Computed values

[r2SCAN+rVV10 shifted to the HSE06 gap] BiCa₂Cs₂Sb in P4mm: calculated onset–gap separation (E_onset − E_gap) = 0.18 eV, direct absorption edge (α = 10 μm⁻¹) = 2.45 eV, direct optical absorption coefficient α at λ = 589 nm = 0.44 per μm, limiting efficiency of a 0.5-micrometre-thick solar cell based on the direct absorption spectrum = 17.7 %